DFT results

* ordered Sn0.5Ge0.5Te (R-3m), (10-11)-oriented surface, top layer a half layer of Ge, then Te: r²SCAN+rVV10 outward displacement of the outermost Ge atoms relative to the slab centre -0.42 Å
* tetragonal SiS2 (I-42d), aluminum on the silicon site: r²SCAN with HSE06 band edges (remark: further charges may be stable) acceptor ionization energy (-/0) 0.94 eV, (-/0) charge transition level below the CBM 3.26 eV